First-principles data

| Compound | Symmetry | System | Theory | Result |
|---|---|---|---|---|
| HgN2 | C2/m | - | PBEsol+U | computed band gap 0.82 eV |
| GeSb2Se2Te2 | R-3m | - | HSE06 | energy of formation 0.02 eV/atom |
| BePb3S4 | I-42m | - | r²SCAN | energy of formation -0.55 eV/atom |
| Cd3Ni2 | P-3m1 | - | HSE06 | energy of formation 0.06 eV/atom |
| Ge3Si2Sn | Cm | - | GFN1-xTB (tight binding) | lowest optical phonon at the zone centre (negative if imaginary) 51.27 cm⁻¹ |
| Ag3AlIn2Zr6 | Cmmm | - | PET-MAD-S 1.6 (machine-learned potential) | shear modulus (Hill average) 29.21 GPa; Young's modulus (Hill average) 79.75 GPa; highest zone-centre vibration of the computed cell 262.0 cm⁻¹; energy of mixing from Zr2AgAl and Zr2AgIn in the P4/mmm structure 12.25 meV/atom; Poisson's ratio (Hill average) 0.365; longitudinal speed of sound in a polycrystal 4.234 km/s |
| Al2CaP2 | R-3m | - | r²SCAN | mean electron mass 0.36 m_e |
| CNNbTi | R3m | at 7.5 GPa | PET-OMat-S (machine-learned potential) | volume 10.3 Å³/atom |
| B2FeRe | Amm2 | on the lattice of MnFeB2 | SevenNet-l3i5 (machine-learned potential) | lowest optical phonon at the zone centre (negative if imaginary) 133.0 cm⁻¹ |
| ordered Cd0.25Mg0.75S | R3m | at 0.5 GPa | r2SCAN+rVV10 | volume 22.9 Å³/atom |
| Cd2S3SeSn | Cm | - | PBEsol | mean electron mass 0.18 m_e |
| Mo3Nb2Ti | Amm2 | - | MS1 | density of states within about 0.2 eV of the Fermi level 0.973 states/eV per atom |